Formula  Space group  Case  Method  Remark  Mean phonon-defect scattering rate from the mass change alone (2 THz) [ns⁻¹]  Mean phonon-defect scattering rate from the mass change alone (3 THz) [ns⁻¹]  Mean phonon-defect scattering rate from the mass change alone (4 THz) [ns⁻¹]  Mean phonon-defect scattering rate from the mass change alone (6 THz) [ns⁻¹]  Mean phonon-defect scattering rate from the mass change alone (8 THz) [ns⁻¹]  Mean phonon-defect scattering rate from the mass change alone (12 THz) [ns⁻¹]
4H-silicon carbide  P63mc  zinc substituting for silicon, 4H phase, Si h-site, charge q = 0, 2 unpaired spins, defect density 1e20 cm⁻³  r2SCAN + T-matrix and Boltzmann transport  this method missed its lab check; leaves out scattering by the defect's spin or reorientation; rough, as its electronic state depends on the k-points  0.14  0.85  3.6  56  130  53